Computed values

Task: estimate the r2SCAN+rVV10 result for Ba₂AlS₄ [P-1, triclinic].
Answer: ∂Eg/∂p -37.5 meV/GPa, calculated dE_g/d ln V 1.54 eV, calculated rate of change of the minimum vertical gap with the natural logarithm of volume 1.57 eV and B 41.0 GPa

Q: What does DFT-r2SCAN give for Cs₄K₂CuSi₂O₈ [P4₂/mnm, tetragonal]?
A: The ∂Eg/∂p is 7.7 meV/GPa, the calculated dE_g/d ln V is -0.32 eV, the calculated rate of change of the minimum vertical gap with the natural logarithm of volume is -0.70 eV, the logarithmic volume derivative of the magnetic moment is 0.03 and the B is 41.0 GPa.

Task: estimate the DFT-r2SCAN result for GeAs₂O₇ [P-1, triclinic].
Answer: ∂Eg/∂p 81.6 meV/GPa, calculated dE_g/d ln V -5.64 eV, calculated rate of change of the minimum vertical gap with the natural logarithm of volume -5.64 eV and B 69.1 GPa

Q: What does DFT-r2SCAN give for Al₇S₁₀ [R32, rhombohedral]?
A: The ∂Eg/∂p is 77.8 meV/GPa, the calculated dE_g/d ln V is -1.96 eV, the calculated rate of change of the minimum vertical gap with the natural logarithm of volume is -1.90 eV and the B is 25.2 GPa.

Task: estimate the DFT-r2SCAN result for MgIn₂HfO₆ [R3, rhombohedral].
Answer: ∂Eg/∂p 31.7 meV/GPa, calculated dE_g/d ln V -5.24 eV, calculated rate of change of the minimum vertical gap with the natural logarithm of volume -5.26 eV and B 165 GPa

Task: estimate the r2SCAN+rVV10 result for La3Ag3Sb4 [I-43d].
Answer: ∂Eg/∂p -4.2 meV/GPa, calculated dE_g/d ln V 0.30 eV, calculated rate of change of the minimum vertical gap with the natural logarithm of volume -1.05 eV and B 71.8 GPa

Task: estimate the r2SCAN+rVV10 result for Tl₉SmTe₆ [I4/m, tetragonal] (remark: 4f levels left out).
Answer: ∂Eg/∂p -104 meV/GPa, calculated dE_g/d ln V 3.18 eV, calculated rate of change of the minimum vertical gap with the natural logarithm of volume 2.33 eV and B 30.6 GPa

Task: estimate the DFT-r2SCAN result for Ag₈SF₆ [R-3, rhombohedral].
Answer: ∂Eg/∂p -2.6 meV/GPa, calculated dE_g/d ln V 0.19 eV, calculated rate of change of the minimum vertical gap with the natural logarithm of volume -0.13 eV and B 72.5 GPa